First-principles data

compound & space group & theory & saturation magnetization [T] \\
\hline
Sr₃Th₂NpN₆ & C2/m & DFT-r2SCAN & 0.16 \\
C₂₂H₂₈CoN₂O₁₀ & P-1 & r2SCAN+rVV10 & 0.061 \\